## adsorbed Mo monomer on compressively strained Cu(100) (3%, biaxial)
transition-state theory on RPBE with r2SCAN+rVV10's prefactor results
remark: not checked against measurements
jump rate per path along the easiest diffusion direction at 25 °C: 570000 s⁻¹
jump rate per path along the easiest diffusion direction at 100 °C: 1.2e+07 s⁻¹
jump rate per path along the easiest diffusion direction at 250 °C: 4.1e+08 s⁻¹
jump rate per path along the easiest diffusion direction at 400 °C: 2.8e+09 s⁻¹